{"compound": "Fe₂MnPd", "space_group": "Cmmm", "method": "HSE", "remark": "not the ground state", "net magnetic moment [μB per atom]": 2.74}
{"compound": "VMoWS4", "space_group": "Cm", "method": "OFR2", "remark": "not the ground state", "net magnetic moment [μB per atom]": 0.39}